Computed values

compound & case & functional & remark & infrared intensity (per cell, field normal to the surface) [km/mol] \\
\hline
clean Si(001)-(2×1) surface & band of the symmetric Ge-Si stretch of SiH2 bonded to two Ge (one mode per cell) at the reacting site after the step SiH2(g) → SiH2* (at the two atoms of one dimer (bare Ge and bare Ge)), computational cell 2.4 nm² in area & r²SCAN+rVV10 & not checked against measurements; this method's intensities are noisy on Si and Ge, and weak ones by twofold or more; the product may have lower forms & 0.6 \\
α-cristobalite SiO$_2$(101) surface with 4.9 single silanol groups per nm² & band of the torsion of OH bonded to Si (2 modes per cell) at the reacting site before the step Hf-O-H* + ZrCl4 → Hf-O-ZrCl3* + HCl (earlier: HfCl4 binds at O-H and loses Cl as HCl, then H2O replaces the grafted group's Cl with OH, releasing HCl (three times)), computational cell 1.6 nm² in area & rev-vdW-DF2 & not checked against measurements & 30 \\